{"formula": "schiavinatoite (BNbO4)", "case": "+4.5% shear strain between [110] and [001]", "xc": "PBEsol", "calculated Eg [eV]": 2.54}